Computed values

## Rb3SeS2 (Pbam)
derived from G0W0 from HSE06 results
widening of HSE06's gap by G0W0: 1.24 eV

## CdBr2Cl3 (P1), start: HSE06
derived from G0W0 from HSE06 results
widening of HSE06's gap by G0W0: 1.54 eV

## Na2CdZnBr4 (I-42m)
derived from G0W0 from HSE06 results
widening of HSE06's gap by G0W0: 1.50 eV

## BiTlKF6 (Cmmm)
derived from G0W0 from HSE06 results
widening of HSE06's gap by G0W0: 1.96 eV

## K3BiCd2O6 (C2/m)
derived from G0W0 from HSE06 results
widening of HSE06's gap by G0W0: 0.87 eV

## CsGa3Te8Cl12 (R32), start: HSE06
derived from G0W0 from HSE06 results
widening of HSE06's gap by G0W0: 1.01 eV

## Cs2CdSe3 (Cc), start: HSE06
derived from G0W0 from HSE06 results
widening of HSE06's gap by G0W0: 0.99 eV

## Bi2TlK2F10 (Pmmm), start: HSE06
derived from G0W0 from HSE06 results
widening of HSE06's gap by G0W0: 2.08 eV

## K4PbO5 (P-1), start: HSE06
derived from G0W0 from HSE06 results
widening of HSE06's gap by G0W0: 1.60 eV

## Cd3Na2S6 (P-4m2), start: HSE06
derived from G0W0 from HSE06 results
widening of HSE06's gap by G0W0: 0.84 eV